DFT results

* CuMoTi6 (100) surface (I4/mmm), 6.4 Å film: DFT (r2SCAN) surface energy 1.97 J/m²
* hexagonal Gd2O3 (11-20) surface (P-3m1), 3.7 Å film: EV93 total magnetic moment per atom 2.80 Bohr magnetons per atom
* Cs2F6RbSc (Fm-3m): hybrid DFT (HSE06) lattice parameter along the a axis 9.451 Å, mass density 4.015 g/cm3, average nearest-neighbor distance 2.357 Å, smallest interatomic separation 2.021 Å
* CoPt2Zr (I4/mmm), neutral platinum-on-cobalt antisite (Pt_Co), 36-atom cell, from the pure elements: DFT (r2SCAN) E_f -0.95 eV
* corundum-type O3V2 (R-3c): r²SCAN+D3(BJ) total magnetic moment per atom 0.80 Bohr magnetons per atom
* Y2ScGa2 (P4/mbm): DFT (r2SCAN) lattice parameter along the a axis 7.497 Å, lattice parameter c 4.241 Å
* OSc3 (10-10) surface (R-3c), 4.8 Å film: hybrid DFT (HSE06) calculated band gap 0.00 eV
* CaN4Sc2Si (Cmcm), neutral missing scandium atom (v_Sc), 48-atom cell: BEEF-vdW (remark: doubtful: the moment doesn't fit the electron count, so bands are partly filled on this k-mesh) total spin magnetic moment of the cell 2.434 μ_B, maximum atom-resolved spin moment 0.419 μ_B
* Ag2I4Zn (Pmn2_1): hybrid DFT (HSE06) lattice parameter along the a axis 9.278 Å, lattice constant b 7.747 Å, lattice parameter c 7.404 Å
* BiFSe2Sr (P4/nmm), freestanding sheet, 2 layers: vdW-DF-C09 electron affinity (EA) 4.98 eV
* Cu2InPt3 (010) surface (Cmmm), 12.1 Å film: r²SCAN+SOC electronic DOS in a window of about ±0.2 eV centered on the Fermi energy 0.387 states/eV per atom
* AsN2U2 (11-20) surface (P-3m1), 3.8 Å film: optB86b-vdW+SOC (remark: doubtful: the cells may be in different spin or electronic states, so their differences needn't come from the stated change) electronic DOS in a window of about ±0.2 eV centered on the Fermi energy 1.916 states/eV per atom, maximum atom-resolved spin moment 1.172 μ_B, largest absolute orbital contribution to an atom's magnetic moment 1.907 μ_B
* Mo2TaW3 (P4/mmm): r²SCAN+SOC mean atomic volume 16.1 Å^3/atom
* CrGaO6V2 (R3), nickel incorporated on the vanadium sublattice (Ni_V) (site 1 of 2), 1 in 8: DFT (r2SCAN) substitution energy 2.96 eV
* YMn2Ga4 (I4/mmm), (101) surface, 12.1 Å film: PBEsol+DMFT calculated band gap 0.00 eV
* In3Pt2 (P-3m1): rMS-RPBEl electronic DOS in a window of about ±0.4 eV centered on the Fermi energy 0.241 states/eV per atom
* Co3Ge3PdSi (Cm): vdW-DF3-opt1 electronic DOS in a window of about ±0.4 eV centered on the Fermi energy 0.593 states/eV per atom
* cubic As3Yb4, strontium incorporated on the ytterbium sublattice (Sr_Yb), 1 in 16: DFT (r2SCAN) substitution energy 0.51 eV
* Cr4GaNiS8 (I-4m2), arsenic incorporated on the sulfur sublattice (As_S) (next to 3 Cr and 1 Ni), 1 in 16: DFT (PBEsol) lattice parameter along the a axis 6.870 Å, lattice parameter c 9.712 Å, mean dopant-site bond length (CN = 4) 2.360 Å, relative change in volume per atom -0.255 %
* Br6Ga2Pb (R3), germanium incorporated on the gallium sublattice (Ge_Ga) (site 1 of 2), 1 in 8: rVV10 total spin magnetic moment of the cell 1 μ_B, maximum atom-resolved spin moment 0.207 μ_B
* CeAgGe, (11-20) film, about 9 Å thick, with Gd for the outermost Ce: DFT (PBEsol) (remark: doubtful) total magnetic moment per atom 1.33 Bohr magnetons per atom
* RhRuZr4 (101) surface (P4/mmm), 15.6 Å film: DFT-LDA work function 3.30 eV
* MoS3SeW (Pmn2_1), freestanding sheet, 2 layers: rVV10 orientationally averaged effective hole mass (harmonic average) 1.110 m_0
* Sc2Ru12P7 (P-6), S substituting for P (7-fold site), 1 in 14: DFT (PBEsol) substitution energy 0.83 eV
* Cu2Ge (P4/nmm): hybrid DFT (HSE06) electronic DOS in a window of about ±0.4 eV centered on the Fermi energy 0.269 states/eV per atom
* Cd2O7Ta2 (C2/m): DFT (r2SCAN) calculated band gap 3.71 eV; vs measured: Cd2O7Ta2 (Fd-3m): band gap 3.35 eV
* CuMnSe2Tl (I-4m2), aluminum incorporated on the manganese sublattice (Al_Mn), 1 in 5: DFT-LDA (remark: not the ground state; doubtful: it includes the strain energy of another functional's geometry) substitution energy -1.49 eV
* HfMo2O10Zr (P-1): CHGNet 0.3.0+D3(BJ) (machine-learned potential) bulk modulus K 40 GPa
* HfNbTa (11-20) surface (P3m1), 9.4 Å film: hybrid DFT (HSE06) (remark: doubtful: it includes the strain energy of another functional's geometry) surface energy 2.17 J/m²
* B3Co7 (P6_3mc), manganese incorporated on the cobalt sublattice (Mn_Co) (site 1 of 3), 1 in 28: BEEF-vdW (remark: doubtful: it includes the strain energy of another functional's geometry) substitution energy -0.19 eV
* AlInSe2 (001) surface (C2/c), 7.4 Å film: DFT (r2SCAN) valence band maximum below the vacuum level 5.19 eV
* CuPt3Sc2Si4 (P-4m2), neutral missing platinum atom (v_Pt) (12-fold site), 40-atom cell, from the pure elements: hybrid DFT (HSE06) (remark: doubtful: it includes the strain energy of another functional's geometry) E_f 2.99 eV